Simulation summary

RPBE gives CO adsorbed on Ru(0001), with a full layer of H in fcc hollows (coverage 0.99 per nm², intact) a shortest bond from adsorbate C to surface Ru of 1.85 Å.